- free-standing HfO2 slab (parent phase: polar orthorhombic Pca21, orientation: (110), cation layers: 8), polar axis [001], H2O-covered surfaces (5 H2O/36 Å² each): one-shot HSE06 on r2SCAN+rVV10 orbitals and geometries (remark: not checked against measurements; some molecules are loosely bound and turn easily; sensitive to the arrangement of H; the k-mesh can miss a band edge) bulk-based electron affinity of the surface with the higher vacuum level 0.40 eV, electron affinity from the bulk CBM at the surface with the lower vacuum level 0.21 eV